Computed values

| crystal | symmetry | theory | result |
|---|---|---|---|
| pyrochlore Y₂Ti₂O₇ | Fd3̄m | hybrid DFT (HSE06) | computed band gap Eg 4.50 eV |
| P₄S₅I₂ | P1 | r2SCAN+rVV10 | net magnetic moment μ 0.00 μ_B/atom |